Simulation summary

HSE06 gives Pd2NiPtSi2 (P21/m) (2 + 2 superlattice) a calculated E_gap of 0.00 eV.